{"compound": "oxygen vacancy (V_O) close to the interface between amorphous ZrO2 and amorphous Al2O3", "system": "d_int = 1.8 Å (in a-ZrO2, from interface #1)", "method": "HSE06", "remark": "one site in one model; the glass itself may hold the carrier; a lower structure may be missing; this method missed its lab check", "Et − Ev (+2/+1), a-ZrO2 [eV]": 4.51}
{"compound": "O vacancy with 2 added H atoms near the amorphous ZrO2/amorphous SiO2 interface", "system": "d_int = 1.2 Å (in a-ZrO2, from interface #1)", "method": "HSE06", "remark": "one site in one model; a metastable level; this method missed its lab check", "Et − Ev (+2/+1), a-ZrO2 [eV]": 4.23, "Et − Ev (+1/0), a-ZrO2 [eV]": 2.68}